First-principles data

aqueous cleavage of the Ti-N bond of Ti(OOH)(OH)2-NHTi(OH)3 (a cluster model of titanium nitride in peroxide) by HF, 3 extra explicit H2O, [etchant] = 1 M, incoming ligand coordinates to the metal first
functional: ωB97M-V/C-PCM//B3LYP-D4
remark: this method missed its lab check; includes the metal's uptake of water; the metal may hold too few waters; forms with a further bridge, which can be much lower, were left out
Gibbs energy of the reactant complex relative to the separated reactants (25 °C): -20.7 kJ/mol
Gibbs energy of the first transition state relative to the separated reactants (Ti-F forms, 25 °C): -11.0 kJ/mol
Gibbs energy of the second transition state relative to the separated reactants (Ti-N breaks, 25 °C): -30.8 kJ/mol
Gibbs energy of the product complex relative to the separated reactants (25 °C): -129.4 kJ/mol

Ti(NMe2)4 adsorbed on bare β-Si3N4(0001), coverage 0.67 per nm², reacted: split into TiC6H18N3 (on N and Si) and C2H6N (on Si), 1 Ti-N bond opened
functional: HSE06-D3//r²SCAN+rVV10
remark: not checked against measurements; the surface is metastable, as it has a lower form; other products may be lower
reactive adsorption energy from the gas (negative if exothermic): -7.34 eV

gaseous V(NtBu)Br3, name: tribromo(tert-butylimido)vanadium
functional: r²SCAN-D4//ωB97X-D3(BJ)
remark: not checked against measurements
adiabatic ionization energy: 8.91 eV

MoF5* → MoF4* + F* step on Si-terminated Mo3Si(110) at a CH3 precoverage of 5.9 nm⁻², supercell area of 1.35 nm²
functional: harmonic transition-state theory on rev-vdW-DF2
remark: this method missed its lab check on clean surfaces' barriers; the layer rearranges into a higher form than its reference, and a lower one may exist; the surface itself rearranges; may be too fast, as any rise to the separated fragments isn't counted; further bonds break past the saddle
log10 of the forward rate constant in s⁻¹ (200 °C): 9.7
log10 of the forward rate constant in s⁻¹ (300 °C): 10.3
log10 of the forward rate constant in s⁻¹ (400 °C): 10.7

Ge(100)-2×1 saturated with one OH and one H per dimer (OH groups aligned on one side of the row), band of the O-H stretch of OH bonded to Ge (3 modes per cell) at the reacting site before the step O-H* + Hf(NEtMe)4 → O-Hf(NEtMe)3* + HNEtMe, 1.3 nm² surface cell
functional: r²SCAN+rVV10
remark: not checked against measurements
infrared intensity (per cell, field normal to the surface): 51 km/mol

2H-MoSe2 [P63/mmc], Mn at an interstitial site
functional: r²SCAN+rVV10 with HSE06 band edges
remark: a lower state may be missing; a further charge may be stable
highest stable charge: 2 e
lowest stable charge: -1 e

C-type Y2O3, Zr substituting for Y paired with Al substituting for Y, charge 0, spin 1/2, on the Y site with 6 O at a mean 2.28 Å and the Y site with 6 O at a mean 2.28 Å, about C1 symmetry, nucleus: Zr with 6 O at 2.01 to 2.23 Å, part of the defect, 6.01 Å from the atom with the most spin
functional: PBEsol on HSE06 geometries
remark: hardly checked against measurements for such a metal; the isotropic part lacks core polarization
axial ⁹¹Zr hyperfine coupling b (A∥ = a + 2b): -0.03 MHz

amorphous SiO2 surface carrying 4.1 × 10¹⁴ OH/cm², band of the antisymmetric deformation of CH3 bonded to N (mixed with the antisymmetric deformation of CH3 bonded to C; scissor of CH2 bonded to C and N; 5 modes per cell) at the reacting site before the step O-H* + (O)2Hf(NEtMe)2* → (O)3Hf(NEtMe)* + HNEtMe (earlier: Hf(NEtMe)4 binds at O-H and loses NEtMe as HNEtMe, then the grafted group loses NEtMe as HNEtMe to another O-H), 1.5 nm² surface cell
functional: r²SCAN+rVV10
remark: one small patch, and a learned potential made the glass
share of the named motion in the band: 61 %

NiAl [Pm-3m], adsorbed atomic O on the (110) surface, unreconstructed, with the step along [1-11], on the vicinal (5 4 -1) surface with terraces 10.5 Å wide, one O per 9.9 Å of step, with O in the terrace's middle, bonded to 1 Al of the terrace and 2 Ni of the terrace
functional: DFT-PBEsol
remark: not checked against measurements; on a coarse k-mesh; may be a saddle
energy above its best site in the terrace's middle: 0.68 eV

an interstitial O2 molecule in amorphous In-Ga-Zn oxide (In:Ga:Zn = 1:2:1), mean over sites beside voids
functional: DD-PBE0
remark: a learned potential made the glass; not checked against measurements; it may sooner change its charge at most sites; a lower hop is often missed; one hop doesn't show how mobile it is; the sites that gave a value needn't be typical
lowest single-hop barrier (charge 0, O2 moves to another place): 2.18 eV

gaseous NbF5(PMe3), name: pentafluoro(trimethylphosphine)niobium
functional: ωB97M-V//ωB97X-D3(BJ)
root-mean-square radius of the orbital emptied by vertical ionization: 1.9 Å

reaction CO* → C* + O* on Al-terminated RuAl(100) precovered with 11.2 CO per nm², supercell area of 1.07 nm²
functional: harmonic transition-state theory on optB88-vdW//rev-vdW-DF2
remark: the same calculation in rev-vdW-DF2 missed its lab check on clean surfaces' barriers; an adsorbed state may be short-lived; the layer rearranges into a higher form than its reference, and a lower one may exist; the surface itself rearranges
log10 of the backward rate constant in s⁻¹ (300 °C, per site at unit coverages): -0.7

reaction 13 AlH(CH3)2(g) + [NiCl2]2(g) → Ni2Al3(s) + 6 Al(CH3)3(g) + 4 Al(CH3)2Cl(g) + 13/2 H2(g)
functional: rev-vdW-DF2
remark: this method missed its lab check, putting depositions too far uphill
electronic reaction energy: -15.55 eV
reaction free energy with each gas at 1 bar (200 °C): -15.17 eV
reaction free energy with each gas at 1 bar (300 °C): -15.16 eV
reaction free energy with each gas at 1 bar (400 °C): -15.15 eV

reaction Rh(acac)(CO)2* → Rh(CH3C(O)CHC(CH2)O)(CO)2* + H* on Rh(211) precovered with 1.7 acac per nm², 1.78 nm² cell, acac: acetylacetonate
functional: RPBE//rev-vdW-DF2
remark: any barrier to entering the layer is left out
energy of the transition state relative to the gas-phase reactant: 1.32 eV

single adatom of W at a step of type A (square microfacet) on Ir(111)
functional: transition-state theory on r²SCAN+rVV10
remark: this method missed its lab check on barriers
rate per path of descending the step by a hop (25 °C): 2.1e-07 s⁻¹
rate per path of descending the step by a hop (100 °C): 0.0015 s⁻¹
rate per path of descending the step by a hop (250 °C): 37 s⁻¹
rate per path of descending the step by a hop (400 °C): 10000 s⁻¹

CH3/CoSi2(111) (Si termination, CO precoverage 3.6 nm⁻²), supercell area of 1.12 nm²
functional: optB88-vdW//rev-vdW-DF2
remark: the same calculation in rev-vdW-DF2 missed its lab check on clean surfaces
adsorption energy (negative if bound): -2.47 eV
change in adsorption energy from the clean surface (positive if weaker): -0.15 eV